Relaxed structures from a DFT study of Cd on Ga's site next to interstitial F in GaN (P63mc)

They can include metastable forms, forms that only their symmetry keeps from distorting, and reference structures, such as a clean host or a free molecule. Many lattices were held, and may come from another functional. Learned potentials proposed many of the starting structures, and made any amorphous part.

A supercell with the defect (1 Cd, 1 F, 35 Ga and 36 N atoms, charge -1, net moment 1 μB), relaxed in r2SCAN:
73
Lattice="-7.9599 2.7574 5.1846 7.9599 -2.7574 5.1846 4.7759 8.2721 5.1846" pbc="T T T"
N -0.019 1.855 1.995
Ga -1.604 0.908 2.603
Ga 1.57 0.91 2.622
N 6.335 -1.842 4.531
N -1.57 0.87 4.545
N -2.86 3.591 4.521
N 0.095 3.686 4.548
N 3.207 3.703 4.543
N 1.578 0.907 4.567
N 4.788 0.909 4.559
Ga 3.183 1.853 5.148
Ga 4.747 -0.922 5.184
Ga -3.154 1.819 5.175
Ga -0.007 1.846 5.169
Ga 6.356 1.85 5.19
Ga -1.48 4.604 5.22
Ga 1.637 4.614 5.192
Ga 4.793 4.584 5.182
Ga 3.189 7.354 5.181
N 4.798 -0.956 7.1
N -3.183 1.831 7.139
N 6.384 1.849 7.126
N -0.026 1.859 7.112
N 3.182 1.912 7.071
N 1.578 4.627 7.129
N 4.805 4.605 7.121
N 3.189 7.345 7.13
N -0.003 7.369 7.14
N 6.362 7.353 7.134
N -1.575 4.604 7.168
N 7.958 4.577 7.167
N -4.792 4.575 7.328
Ga 1.577 0.9 7.704
Ga 3.185 3.716 7.734
Ga -1.588 0.919 7.763
Ga 4.784 0.904 7.787
Ga 7.963 0.941 7.798
Ga -3.169 3.666 7.792
Ga 0.013 3.679 7.784
Ga 6.366 3.666 7.796
Ga 9.553 3.673 7.786
Ga -4.78 6.433 7.786
Ga -1.587 6.443 7.777
Ga 4.775 6.427 7.77
Ga 7.961 6.431 7.758
Ga 1.582 6.452 7.782
Ga -0.013 9.225 7.812
F 3.12 0.113 8.688
N 3.172 3.834 9.642
N 1.19 0.805 9.672
N -0.008 3.701 9.737
N 6.386 3.681 9.744
N 9.557 3.691 9.734
N -1.592 6.427 9.724
N 1.584 6.442 9.731
N 4.779 6.424 9.708
N 7.952 6.434 9.706
N -3.205 9.161 9.713
N 0 9.095 9.801
Ga 6.354 7.338 10.348
Cd 3.245 1.803 10.358
Ga -0.116 1.914 10.439
Ga 1.596 4.611 10.363
Ga 4.78 4.593 10.355
Ga 7.965 4.613 10.377
Ga -0.002 7.306 10.406
Ga 3.19 7.327 10.365
Ga -1.608 10.054 10.367
N 1.597 4.598 12.316
N 4.768 4.574 12.308
N 3.174 7.346 12.32
N 6.314 7.304 12.263
Ga 4.76 6.414 12.941

A supercell with the defect (1 Cd, 1 F, 35 Ga and 36 N atoms, charge -1, net moment 1 μB), relaxed in HSE06:
73
Lattice="-7.9599 2.7574 5.1846 7.9599 -2.7574 5.1846 4.7759 8.2721 5.1846" pbc="T T T"
N -0.019 1.856 1.994
Ga -1.606 0.91 2.602
Ga 1.571 0.91 2.619
N 6.334 -1.841 4.535
N -1.569 0.87 4.544
N -2.849 3.584 4.517
N 0.098 3.686 4.547
N 3.206 3.699 4.546
N 1.579 0.907 4.566
N 4.79 0.908 4.563
Ga 3.184 1.851 5.147
Ga 4.745 -0.924 5.186
Ga -3.151 1.818 5.175
Ga -0.007 1.846 5.165
Ga 6.358 1.851 5.19
Ga -1.476 4.602 5.216
Ga 1.637 4.613 5.19
Ga 4.789 4.579 5.182
Ga 3.188 7.353 5.18
N 4.791 -0.952 7.107
N -3.182 1.832 7.14
N 6.385 1.85 7.126
N -0.027 1.859 7.109
N 3.181 1.908 7.071
N 1.579 4.627 7.129
N 4.804 4.606 7.121
N 3.188 7.347 7.13
N -0.003 7.368 7.141
N 6.362 7.352 7.133
N -1.575 4.603 7.166
N 7.96 4.578 7.163
N -4.791 4.575 7.33
Ga 1.573 0.895 7.685
Ga 3.185 3.713 7.733
Ga -1.589 0.92 7.766
Ga 4.782 0.905 7.789
Ga 7.963 0.943 7.797
Ga -3.169 3.666 7.796
Ga 0.013 3.679 7.782
Ga 6.368 3.667 7.793
Ga 9.554 3.674 7.784
Ga -4.78 6.432 7.79
Ga -1.587 6.442 7.775
Ga 4.774 6.427 7.769
Ga 7.962 6.43 7.759
Ga 1.583 6.451 7.781
Ga -0.014 9.224 7.811
F 3.093 0.147 8.732
N 3.174 3.838 9.641
N 1.145 0.774 9.655
N -0.006 3.701 9.737
N 6.387 3.682 9.743
N 9.557 3.691 9.733
N -1.592 6.427 9.725
N 1.585 6.443 9.731
N 4.781 6.429 9.708
N 7.952 6.434 9.707
N -3.209 9.153 9.713
N 0.002 9.097 9.797
Ga 6.356 7.337 10.345
Cd 3.291 1.827 10.373
Ga -0.122 1.921 10.442
Ga 1.599 4.613 10.361
Ga 4.78 4.6 10.351
Ga 7.965 4.612 10.375
Ga 0 7.308 10.401
Ga 3.191 7.329 10.364
Ga -1.613 10.035 10.368
N 1.599 4.598 12.317
N 4.768 4.574 12.307
N 3.176 7.347 12.321
N 6.319 7.302 12.262
Ga 4.762 6.412 12.941

A supercell with the defect (1 Cd, 1 F, 35 Ga and 36 N atoms, charge -1, net moment 1 μB), relaxed in PBEsol:
73
Lattice="-7.9599 2.7574 5.1846 7.9599 -2.7574 5.1846 4.7759 8.2721 5.1846" pbc="T T T"
N -0.013 1.851 1.986
Ga -1.593 0.903 2.597
Ga 1.579 0.914 2.615
N 6.323 -1.847 4.525
N -1.574 0.874 4.543
N -2.882 3.595 4.519
N 0.073 3.686 4.547
N 3.199 3.71 4.547
N 1.577 0.914 4.562
N 4.786 0.909 4.563
Ga 4.749 -0.927 5.176
Ga -3.167 1.815 5.174
Ga -0.009 1.844 5.175
Ga 6.358 1.843 5.19
Ga 3.181 1.856 5.154
Ga -1.498 4.612 5.228
Ga 1.626 4.615 5.195
Ga 4.792 4.591 5.185
Ga 3.189 7.355 5.18
N 4.817 -0.969 7.084
N -3.186 1.832 7.137
N 6.387 1.849 7.126
N -0.028 1.857 7.114
N 3.182 1.916 7.074
N 1.575 4.624 7.131
N 4.806 4.606 7.122
N 3.189 7.339 7.13
N -0.004 7.361 7.138
N 6.362 7.356 7.134
N -1.576 4.604 7.171
N 7.956 4.575 7.17
N -4.777 4.586 7.331
Ga 1.575 0.904 7.747
Ga 3.186 3.717 7.739
Ga -1.592 0.917 7.764
Ga 4.787 0.898 7.772
Ga 7.962 0.933 7.791
Ga -3.17 3.667 7.796
Ga 0.011 3.675 7.789
Ga 6.365 3.664 7.797
Ga 9.55 3.671 7.787
Ga -4.777 6.437 7.79
Ga -1.587 6.443 7.782
Ga 1.582 6.449 7.784
Ga 4.779 6.429 7.769
Ga 7.956 6.431 7.757
Ga -0.009 9.217 7.804
F 3.167 0.055 8.628
N 3.181 3.846 9.646
N 1.276 0.848 9.694
N -0.009 3.691 9.739
N 6.382 3.683 9.746
N 9.553 3.69 9.734
N -1.598 6.423 9.728
N 1.578 6.442 9.733
N 4.777 6.43 9.709
N 7.944 6.436 9.705
N -3.203 9.166 9.715
N -0.008 9.089 9.803
Cd 3.199 1.807 10.359
Ga -0.095 1.879 10.416
Ga 1.594 4.607 10.364
Ga 4.781 4.599 10.363
Ga 7.964 4.615 10.375
Ga -0.009 7.305 10.41
Ga 3.185 7.328 10.365
Ga 6.353 7.347 10.352
Ga -1.604 10.093 10.358
N 1.597 4.596 12.318
N 4.771 4.58 12.313
N 3.17 7.344 12.318
N 6.309 7.306 12.261
Ga 4.76 6.42 12.947

A supercell with the defect (1 Cd, 1 F, 35 Ga and 36 N atoms, charge -1, net moment 1 μB), relaxed in RPBE:
73
Lattice="-7.9599 2.7574 5.1846 7.9599 -2.7574 5.1846 4.7759 8.2721 5.1846" pbc="T T T"
N -0.019 1.854 1.993
Ga -1.601 0.905 2.602
Ga 1.57 0.911 2.619
N 6.322 -1.844 4.526
N -1.574 0.871 4.545
N -2.866 3.601 4.524
N 0.091 3.688 4.548
N 3.208 3.708 4.543
N 1.574 0.911 4.566
N 4.785 0.909 4.559
Ga 3.18 1.854 5.148
Ga 4.744 -0.923 5.179
Ga -3.165 1.82 5.172
Ga -0.012 1.847 5.17
Ga 6.356 1.846 5.187
Ga -1.481 4.61 5.228
Ga 1.637 4.615 5.194
Ga 4.797 4.589 5.183
Ga 3.191 7.357 5.18
N 4.808 -0.963 7.091
N -3.187 1.832 7.136
N -0.032 1.861 7.111
N 3.182 1.912 7.072
N 6.389 1.851 7.123
N 1.577 4.625 7.131
N 4.807 4.605 7.121
N 3.189 7.342 7.13
N -0.003 7.362 7.136
N 6.361 7.355 7.133
N -1.575 4.605 7.172
N 7.957 4.574 7.172
N -4.786 4.579 7.334
Ga 1.568 0.91 7.729
Ga 3.187 3.715 7.734
Ga -1.592 0.918 7.763
Ga 4.792 0.907 7.777
Ga 7.963 0.938 7.796
Ga -3.168 3.665 7.79
Ga 0.013 3.677 7.788
Ga 6.366 3.665 7.798
Ga 9.553 3.671 7.787
Ga -4.778 6.436 7.786
Ga -1.586 6.443 7.779
Ga 1.583 6.45 7.783
Ga 4.777 6.428 7.768
Ga 7.957 6.431 7.754
Ga -0.012 9.211 7.807
F 3.15 0.074 8.669
N 3.178 3.838 9.642
N 1.235 0.842 9.689
N -0.01 3.697 9.738
N 6.386 3.683 9.746
N 9.557 3.691 9.734
N -1.595 6.424 9.724
N 1.581 6.439 9.732
N 4.778 6.424 9.708
N 7.945 6.436 9.703
N -3.203 9.166 9.713
N -0.005 9.082 9.806
Cd 3.211 1.799 10.358
Ga -0.111 1.897 10.431
Ga 1.594 4.605 10.363
Ga 4.783 4.592 10.36
Ga 7.967 4.615 10.374
Ga -0.005 7.298 10.413
Ga 3.187 7.326 10.365
Ga 6.352 7.343 10.351
Ga -1.604 10.084 10.359
N 1.598 4.596 12.316
N 4.771 4.577 12.31
N 3.171 7.345 12.318
N 6.311 7.307 12.263
Ga 4.76 6.418 12.944
